Simulation summary

Calculations on K substituting for Sr (site 3 of 3) in SrSiO3 (P-1) (1 in 6) with r2SCAN meta-GGA yield a substitution energy of 5.05 eV.
With HSE06 hybrid DFT, we obtain for NbWSe<sub>2</sub>Te<sub>2</sub> (No. 8) (remark: doubtful: it includes the strain energy of another functional's geometry) a formation energy of -0.53 eV/atom.
Calculations on a neutral Al<sub>W</sub> center in Ti<sub>4</sub>WAl<sub>2</sub>C<sub>3</sub> (No. 160) (40-atom cell, from the pure elements) with DFT-LDA (remark: doubtful: it includes the strain energy of another functional's geometry) yield a formation energy of 1.19 eV.
With r2SCAN meta-GGA, we obtain for an I<sub>Se</sub> center (next to 1 Nb and 2 Zr) in a sheet of Zr<sub>2</sub>NbSe<sub>6</sub> (1 in 18) (remark: doubtful: the cells may differ in a second way, such as a distortion that only some of them made, so their differences needn't come from the stated change) a density of states within about 0.4 eV of the Fermi level of 0.435 states/eV per atom.